Simulation summary

formula  space group  theory  remark  top zone-centre optical mode [1/cm]
orthorhombic TaRuSi  Pnma  DFT (PBEsol)  without LO-TO splitting  428
rhombohedral Sc₄Co₂Au  R3̄m  PET-OMat-S (machine-learned potential)  without LO-TO splitting  258
cubic BaAgSi  P2₁3  DFT (PBEsol)  without LO-TO splitting  299
tetragonal Pb₂CdSnTe₄  P4mm  DFT (PBEsol)  without LO-TO splitting  118
tetragonal AgBGeO₄  I4̄  DFT (PBEsol)  without LO-TO splitting  921
trigonal LiLuSTe  P3m1  PET-OMAD-S+D3(BJ) (machine-learned potential)  without LO-TO splitting  407
monoclinic Hf₄NbS₁₀  C2/m  rVV10  without LO-TO splitting  329
tetragonal TiPtAuCu  I4̄m2  DFT (PBEsol)  without LO-TO splitting  237
tetragonal CuHfP₂  P4/nmm  WC  without LO-TO splitting  366
rhombohedral Ga₄AlAs₄Sb  R3m  DFT (PBEsol)  without LO-TO splitting  361
monoclinic IrBiSb  P2₁/c  PET-OMat-S (machine-learned potential)  without LO-TO splitting  217
SrCu2Se2  P-3m1  MACE-MPA-0 (machine-learned potential)  without LO-TO splitting  167